formula, system, functional, remark, adiabatic ionisation potential (AIP) [eV]
gaseous Ni(allyl)2, name: bis(allyl)nickel, PBE0-D3(BJ)//ωB97X-D3(BJ), not checked against measurements; the double hybrid and the other functionals disagree, 7.25